the oxygen vacancy with added hydrogen and fluorine near the interface between amorphous SiO2 and amorphous InGaZnO4 (model 2) (distance from interface 1 into the amorphous SiO2: 1.7 Å) was studied in TASK (remark: one site in one model; shallow levels aren't counted; the defect moves or rebonds away from this site), where its most stable defect charge state with the Fermi energy at the amorphous InGaZnO4 valence-band edge equals 2 e and its stable charge state with the Fermi level at the conduction band minimum of a-InGaZnO4 equals 0.00 e.